A15 Mo3Os [Pm-3n], under biaxial strain of -1.2% in the (001) plane by DFT-PBEsol => calculated band gap 0.0 eV [experiment: unstrained Mo3Os (A15, Pm-3n): band gap 0 eV (a metal, no gap)]
ordered SrHf0.5Zr0.5O3 [P4mm] by DFT-PBEsol => calculated smallest direct gap 3.623 eV
ordered AlP0.5As0.5 [P3m1] by HSEsol => calculated band gap 1.8 eV
ScPb2TaO6 [P4/mmm], optimization started from an orthorhombic Pmmm cell by DFT-r2SCAN => volume 13 Å³/atom